{"formula": "PrPmIn2Te4", "sg": "P2/m, no. 10", "xc": "r²SCAN+rVV10", "states at Fermi level with spin-orbit coupling [per eV per atom]": 0.03}